NiGe(OH)6 in P-1 | r2SCAN+U (remark: the magnetic order is undecided) | net magnetization 0.00 μ_B/atom
MgRu2Ge2 in I4/mmm | r2SCAN meta-GGA | net magnetization 0.00 μ_B/atom